With a switching path (energies and Berry phases in r2SCAN+rVV10), we obtain for NbOBr2 [C2] an intrinsic coercive electric field Ec of 1.1 MV/cm.
Calculations on alpha-arsenic tritelluride with r2SCAN with independent particles and optB86b-vdW's gap yield a high-frequency dielectric constant ε∞ in the independent-particle approximation of 48.06 and a polarization anisotropy of the absorption onset of 0.16 eV.
With HSE06 hybrid DFT, we obtain for CsTi2(PO3F)2(PO4)F2 [P2/c] a calculated smallest direct gap of 4.66 eV.
Calculations on Ba2ZnF6 [I4/mmm] with HSE06 hybrid DFT yield a V/N of 15.4 Å³/atom.
With r2SCAN+rVV10, we obtain for CsVO3 [Pbcm] an orientation-averaged dn/dp of 24.33 10⁻³ per GPa, a max. stress optical coefficient (SOC) of 8.86 per TPa, a maximum acousto-optical figure of merit n⁶p²/(ρv³) for longitudinal sound waves of 31.5 10⁻¹⁵ s³/kg and a maximum Brillouin figure of merit n⁷p²/(ρv) of 440.3 10⁻⁹ m² s/kg.
Calculations on Li2WO4 (lithium tungsten oxide) [P-1] with r2SCAN meta-GGA (remark: with a line 99% as strong at 856 cm⁻¹) yield a Raman shift of the strongest line from 700 to 1400 cm⁻¹ of 768 cm-1.
With r2SCAN meta-GGA, we obtain for half-Heusler MgAuSn [F-43m] an E_f of -0.47 eV per atom.
With r2SCAN+rVV10, we obtain for LiAl(CO3)2 [R-3] a density of 3.00 g/cm3, an energy relative to competing phases of -65 meV per atom and an E_coh of 5.93 eV per atom.